Computed values

We ran BEEF-vdW on Mn₆SiGeC₂ [I4̄2m, No. 121] (remark: doubtful) and found that its net moment is 0.18 μB/atom.